DFT results

Compound & Symmetry & System & Functional & Remark & Result \\
\hline
orthorhombic Li$_2$Mn$_2$GeO$_5$ & Imm2 & - & HSE06 & - & calculated VBM–CBM gap 1.6 eV \\
Li11CoGa4 & P-43m & - & r2SCAN & - & crystallographic density D$_x$ 2.83 g/cm^3; energy above the convex hull of competing phases 26 meV atom⁻¹; atomization energy per atom 2.31 eV/atom; density of states at the Fermi energy 0.28 per eV per atom \\
CoAgAs & P21/c & - & r2SCAN+rVV10 & - & abs(P(E$_F$)) 31 % \\
triclinic Co$_2$Al$_2$S$_5$ & P1 & - & r2SCAN+rVV10 & - & E$_{form}$ -0.9 eV/atom \\
orthorhombic Ti$_4$MnInGaAl & Pmmm & (110) surface plane & r2SCAN & - & surface energy 1.6 J/m^2 \\
orthorhombic Lu$_2$MoO$_5$ & Pnma & - & r2SCAN & - & atomic volume 13 A^3/atom \\
rhombohedral Co$_2$FeOsO$_6$ & R3 & - & r2SCAN+U & - & magnetization M 0.2 μB per atom \\
triclinic MnAuF$_3$ & P1 & - & r2SCAN+U & the magnetic order is undecided & largest site-resolved magnetic moment 4.00 μB; saturation magnetisation μ_0M_s 0.68 T; abs(P(E$_F$)) 16 %; E(lowest non-FM order) − E(FM) 0.0 meV per magnetic atom \\